Computed values

MgS2C2O6F6 [R-3], 2D form, 1-layer by r²SCAN+D3(BJ) → electron affinity (EA) 0.59 eV
CsO4Br(001) [I41/amd], 18.5 Å thick film by MGGAC → electron affinity (EA) 2.86 eV
VMoF6 [R-3], (10-10) surface, 7.4 Å film by r²SCAN+rVV10 → electron affinity (EA) 6.18 eV
Mg2C3(100) [Pnnm], 7.9 Å thick film by PBEsol+D3(BJ) → electron affinity (EA) 3.89 eV
ordered Sn0.5Ge0.5O2(100) [Pmmm], 7.6 Å thick film by BEEF-vdW → electron affinity (EA) 6.26 eV
ordered Rb0.5K0.5AgTe(11-20) [P-3m1], 7.1 Å thick film by HSE12s → electron affinity (EA) 2.72 eV
Zr2HfS3Se3 [Cm], 2D form, 1-layer by HSE06+D3(BJ) (remark: doubtful) → electron affinity (EA) 4.87 eV
Al3B5N5P3 [Cm], sheet, 2 layers by optB88-vdW (remark: doubtful: the cell may not be fully relaxed) → electron affinity (EA) 4.33 eV